First-principles data

Task: estimate the r2SCAN+SOC result for a (001)-oriented intermetallic LaIn3Bi2 surface (space group C2/c, #15) (18.4 Å slab) (remark: doubtful: it includes the strain energy of another functional's geometry).
Answer: surface energy per unit area 0.28 J/m^2

Q: What does HISS+SOC give for the (100) surface of Zr2MoGe2 (space group P4/mbm) (6.8 Å film) (remark: doubtful: it includes the strain energy of another functional's geometry)?
A: The surface energy per unit area is 2.66 J/m^2.